First-principles data

a (10-10)-oriented Ga3Bi surface [P63/mmc] (t_film = 5.7 Å) was studied in GGA-PBEsol (remark: doubtful), where its density of states N(E) averaged over approximately EF ± 0.2 eV equals 0.420 states/eV per atom.
a (100)-oriented Nb2Ti3C5 surface [C2/m] (t_film = 8.9 Å) was studied in SevenNet-l3i5 (machine-learned potential), where its surface energy σ equals 3.5 J/m^2.
Y2PtAg [P4/mmm] was studied in GGA-PBEsol (remark: without LO-TO splitting), where its top zone-centre optical mode equals 184 cm⁻¹.
The neutral phosphorus vacancy (site 1 of 6) in InAl3B2P6 [P1] (24 atoms/cell) was studied in r²SCAN, where its max. displacement of host atoms equals 0.518 Å.
Within r²SCAN, selenium substituting for phosphorus in ZnGePAs [Cc] (1-in-8 replacement) (remark: doubtful) is found to have a substitutional energy of 0.6 eV.
a (110)-oriented MgPtPdGe surface [F-43m] (t_film = 8.8 Å) was studied in MS-B86bl, where its work function equals 4.2 eV.
Within PBEsol+DMFT, Ni15In4Sn [P4/mmm] is found to have a maximum PM-phase persistent d-shell moment of 0.196 μB and a largest unscreened (instantaneous) d-shell local moment of 0.999 μB.
Within r²SCAN+SOC, molybdenum substituting for hafnium (3-fold site) in ordered Hf2Se0.5S0.5 [P-6m2] (1-in-16 replacement) is found to have a substitutional energy of 2.3 eV.
Within r²SCAN, Mg2Hf3ZrIn2 [Fmmm] is found to have a volume of 21 Å3/atom.
ZrNbN [P4/nmm] was studied in PET-OMat-S (machine-learned potential), where its formation energy per atom equals -1.2 eV/atom.
Within PBEsol+DMFT, RuPt3 [P4/mmm] is found to have a maximum PM-phase persistent d-shell moment of 0.282 μB, a largest unscreened (instantaneous) d-shell local moment of 1.595 μB and a quasiparticle mass enhancement 1/Z of 1.121.
Within HSE, Nb4Ru5Zn [P4/mmm] (remark: doubtful: it includes the strain energy of another functional's geometry) is found to have a formation energy per atom of -0.4 eV/atom.
Within r²SCAN, Pt2Si [I4/mmm] is found to have an a of 3.943 Å and a lattice constant c of 5.961 Å. In the lab, it shows a = 3.933, c = 5.91 Å (tetragonal).
The (111) surface of YbPt3 [Pm-3m] (7.0 Å film) was studied in GGA-PBEsol, where its work function equals 4.3 eV.
a (100)-oriented Pt2Al surface [Pnma] (t_film = 5.4 Å) was studied in r²SCAN+SOC (remark: doubtful: it includes the strain energy of another functional's geometry), where its surface energy σ equals 1.9 J/m^2.
Rh4Ni [R-3m] was studied in r²SCAN, where its C13 equals 139.3 GPa, its C33 equals 489.8 GPa, its C44 equals 129.3 GPa, its maximum spin magnetic moment on a single atom equals 0.882 μB, its Hill-averaged Poisson ratio equals 0.264 and its isotropic aggregate VP equals 6.225 km/s.
Within r²SCAN, indium substituting for zinc in Ni4Cu3Zn [I4/mmm] (1-in-4 replacement) is found to have a substitutional energy of 0.1 eV.
Within HSE, a (010)-oriented ordered Hf0.5Zr1.5S3 surface [C2/m] (t_film = 21.3 Å) is found to have a calculated electronic band gap of 0.0 eV.
Sr2RuZnO6 [I4/m] was studied in GGA-PBEsol, where its density of states N(E) averaged over approximately EF ± 0.4 eV equals 0.386 states/eV per atom, its electron spin polarization in an energy window around EF equals 64.88 % and its maximum spin magnetic moment on a single atom equals 1.059 μB.
Tantalum substituting for zirconium (next to 8 In and 4 Zr) in Zr4AuIn3 [P4/mmm] (1-in-16 replacement) was studied in HSE, where its density of states N(E) averaged over approximately EF ± 0.4 eV equals 0.512 states/eV per atom.
a (110)-oriented Ta2NbMo3 surface [P4/mmm] (t_film = 9.0 Å) was studied in PET-OMat-S (machine-learned potential), where its surface energy σ equals 2.6 J/m^2.
Within HSE, ordered Mn3Ge0.5Si0.5 [Pm-3] is found to have a calculated electronic band gap of 0.0 eV.
LaRhCuZn [R3m] was studied in MS-PBEl, where its density of states N(E) averaged over approximately EF ± 0.2 eV equals 0.491 states/eV per atom and its mean magnitude of the group velocity on the Fermi surface equals 4.263 10⁵ m/s.
a (10-11)-oriented Sc4S surface [R-3m] (t_film = 11.7 Å) was studied in r²SCAN, where its average nearest-neighbor distance equals 2.757 Å, its film thickness (nucleus to nucleus) equals 10.45 Å and its minimum nearest-neighbour distance equals 2.527 Å.